Simulation summary

At the LAK level, tetragonal Ni₅Mn₂Sb (I4/mmm) (remark: doubtful: it includes the strain energy of another functional's geometry) shows a formation energy of -0.1 eV per atom.

According to PBEsol, tetragonal Nd₂InNO₃ (I4mm) has a formation energy of -2.1 eV per atom.

At the r2SCAN level, rhombohedral ordered Sc₀.₅Ga₀.₅N (R-3m) shows a formation energy of -1.2 eV per atom.

At the SevenNet-0 (machine-learned potential) level, As3Se3O (P63/m) (remark: doubtful: it relaxed to a cell whose proportions differ from the given one's by over 8%) shows a formation energy of -0.2 eV per atom.

According to r2SCAN, Cd3HgS4 (Pmm2) has a formation energy of -0.6 eV per atom.

According to PBEsol, tetragonal V₅CuOs₄ (P4/mmm) has a formation energy of -0.1 eV per atom.

At the PET-OMat-S (machine-learned potential) level, Mo3Cd (Pm-3n) shows a formation energy of 0.4 eV per atom.

According to WC, tetragonal Ta₃Pd₂ (I4/mmm) (remark: doubtful: it includes the strain energy of another functional's geometry) has a formation energy of -0.3 eV per atom.

According to PBEsol, PuMg2 (Fd-3m) (remark: doubtful) has a formation energy of 0.1 eV per atom.

At the rVV10 level, trigonal Ta₃W₂CN₄ (P3m1) shows a formation energy of -0.7 eV per atom.

At the PBEsol level, triclinic BaSbH (P1) shows a formation energy of -0.7 eV per atom.

According to r2SCAN, orthorhombic ordered Sc₀.₆In₀.₄N (Immm) has a formation energy of -1.2 eV per atom.

At the TM level, SnSe (F-43m) shows a formation energy of -0.1 eV per atom. In the lab, SnSe (Pnma) shows a formation enthalpy of -21.7 kcal/mol (298 K, hot-zone calorimetry).

At the MS1 level, tetragonal Ru₂Co₄PtGeSi₄ (I4mm) (remark: doubtful: it includes the strain energy of another functional's geometry) shows a formation energy of -0.4 eV per atom.

At the PET-OMAD-S (machine-learned potential) level, triclinic AgHg₂InSe₂S₂ (P1) shows a formation energy of -0.3 eV per atom.

According to r2SCAN, monoclinic CuHg₂GaSe₄ (Cm) has a formation energy of -0.4 eV per atom.